Computed values

## Sr15Ge17O48 (space group I4mm, #107), spin-paired calculation
r2SCANh results
ΔH_f: -2.37 eV atom⁻¹

## Pt9Sc2Sb (space group P4/mmm, #123)
r2SCAN+rVV10 results
bulk elastic modulus: 226 GPa

## antiperovskite InSc3N (space group Pm-3m, #221), partner: Ag(001), face: (1 0 0)
r2SCAN+rVV10 results
adhesion energy per unit area on Ag(001) calculated with r2SCAN+rVV10: 2.07 J m-2

## Zn17La2 (space group R-3m, #166)
r²SCAN results
bulk elastic modulus: 88 GPa

## 6H-ZnBa3Sb2O9
HSE06 results
theoretical energy band gap: 4.09 eV

## BiPd2Po (space group P-6m2, #187), (11-22) surface
r2SCAN+rVV10 results
surface formation energy: 0.81 J m-2

## InZnPTe (space group R3m, #160)
r2SCAN+rVV10 results
net magnetization: 0.00 μB per atom

## MoSiB (space group Cmcm, #63), (0 1 0) surface, slab: large
BEEF-vdW, on RPBE's structures results
energy of adsorption E_ad of hydrogen at the BEEF-vdW level: 0.05 eV